α-cristobalite SiO2(101) with 4.9 single silanols per nm², C atom (in C9H24HfN3O3; bonded to H, N, C and O) of the adsorbed product of the step O-Hf(NEtMe)3* + O3 → O-Hf(NEtMe)2(NMeCHMe-OOOH)* (earlier: Hf(NEtMe)4 binds at O-H and loses NEtMe as HNEtMe), coverage 0.61 per nm² / PBEsol ΔSCF on r2SCAN+rVV10 geometries (remark: not checked against measurements; the product may have lower forms) / core-level C 1s binding-energy shift (relative to C bonded to 2 H, N and C in gaseous Hf(NEtMe)4) 1.46 eV